DFT results

Formula; Case; Functional; Remark; Energy of the transition state relative to the neutral passivated site alone and a hole at the valence edge of Si0.75Ge0.25 [eV]
Ge DB (Si3≡Ge•) near the relaxed-Si₀.₇₅Ge₀.₂₅(001)/SiO₂ interface; 0.5 Å into the Si0.75Ge0.25 from interface 2, total charge +1, reaction: Ge-H → bare Ge + H in a nearby bond; HSE06; "one path at one site in one model; this method missed its lab check"; 2.34